Formula, Symmetry, System, Theory, Remark, Effective activation energy for diffusion via Sc vacancies along the b axis at 300 °C (formation + migration) [eV], "Q_eff ∥ b (300 °C, Sc antisite-vacancy pair, formation + migration) [eV]", sum of effective formation and migration energies for Sc interstitial diffusion along b at 300 °C [eV]
orthorhombic ScSi, Cmcm, 0.2 at.% excess Si, r2SCAN + dilute-defect thermodynamics, this method missed its lab check on diffusion in compounds, 3.50, 13.27, 8.97